crystal; system; theory; remark; net spin on the atom (in its Voronoi cell) [electrons]
4H-SiC; Rh substituting for Si, 4H polytype, charge -1, spin 1, on the hexagonal site of Si, about Cs symmetry, nucleus: Rh with 4 C at 2.01 to 2.08 Å, part of the defect and with the most spin; PBEsol on HSE06 geometries; the ground state is unsure; 0.730